compound; space group; system; method; remark; result; measured
1T-CrTe₂; P3̄m1; Br_Te, 1 out of 18; rev-vdW-DF2; -; "lattice constant a 3.795 Å; c lattice constant 6.076 Å; average bond length at the dopant site (3 nearest neighbors) 2.606 Å; ΔV_atom/V_atom 0.182 %"; -
GeN₄Si₂; Cc; neutral N_Ge, 28-atom simulation cell; PBE; -; "computed largest energy gap near the Fermi level 0.688 eV; computed HOMO-LUMO energy gap ΔEHL 0.209 eV"; -
Li4PtPdGa2; R3m; neutral Ga-on-Pt antisite, 32-atom cell, from the pure elements; PET-OMat-S (machine-learned potential); -; formation enthalpy 1.30 eV; -
Mo₃Nb₂(100) surface; C2/m; d_slab = 13.0 Å; optB88-vdW; -; DOS near EF (about ±0.2 eV) 0.739 states/eV per atom; -
rhombohedral FLaO(0001) surface; -; d_slab = 13.4 Å; PW91; doubtful: it includes the strain energy of another functional's geometry; γ_surf 0.79 J/m²; -
FeO₃Si(001) surface; C2/c; d_slab = 5.0 Å; PET-OMat-S (machine-learned potential); -; γ_surf 0.88 J/m²; -
ordered SnS₀.₇₅Se₁.₂₅; P1; P_S (site 3 of 3), 1 out of 6; PBE+D3(BJ); -; "lattice constant a 3.811 Å; cell parameter along the b axis 6.605 Å; c lattice constant 11.92 Å; average bond length at the dopant site (3 nearest neighbors) 2.604 Å; ΔV_atom/V_atom -2.821 %"; -
BiI₂SbSe₂; Pmc2₁; 2D slab, 1 ML; PBE+D3(BJ); -; conduction band minimum below the vacuum level 4.46 eV; -
Ag₃Hg₃ScZr; Pm; -; r²SCAN; -; "DOS near EF (about ±0.4 eV) 0.570 states/eV per atom; mixing enthalpy with respect to P6̄m2 ZrScHg₆ and P6̄m2 ZrScAg₆ -42.80 meV atom⁻¹"; -
hexagonal O₃TiZn; -; neutral V_Ti, 40-atom host supercell, chemical potentials taken from the elemental phases; SevenNet-l3i5 (machine-learned potential); -; formation enthalpy 13.35 eV; -
NbPdY; I4mm; -; PBEsol; -; volume per atom 20.0 A^3/atom; -
SSeSn; Cm; 2D slab, 1 ML; rev-vdW-DF2; doubtful; ionization potential 6.33 eV; -
rock-salt PbTe; -; -; optB88-vdW; -; computed smallest direct gap 0.832 eV; smallest direct gap = 0.32 eV (rocksalt, 300 K, direct)
Cd₃CuTh₈; P422; Al_Cd (site 3 of 3), 1 out of 6; PBEsol; -; substitutional energy -0.51 eV; -
ordered MoZr₀.₅Ti₀.₅O₄; C222; -; PET-OMat-S (machine-learned potential); -; "G_VRH 40.75 GPa; Hill Young's modulus EH 113.0 GPa; maximum phonon frequency at Γ (simulation cell) 740.8 cm-1; isotropic Poisson ratio (VRH) 0.386; longitudinal wave speed cL in a polycrystal 6.793 km s⁻¹; shear sound speed (polycrystalline) 2.924 km s⁻¹"; -
Mn₂SnW; Fm3̄m; -; r²SCAN; doubtful; DOS near EF (about ±0.2 eV) 0.201 states/eV per atom; -